Within LDA+U, Li₂FeO₃ in Cmc2₁ (under biaxial strain of +2% in the (100) plane, other dimensions fixed) is found to have a largest on-site spin moment of 3.349 Bohr magnetons.